DFT results

ordered MoSSe0.5Te0.5, point defect P_Se in a sheet, substituted fraction x = 1/6; HISS; computed widest DOS gap near the Fermi level EF 1.058 eV; computed HOMO-LUMO gap 0.828 eV; total spin magnetic moment of the cell 1 μB; highest spin moment of any atom 0.295 μB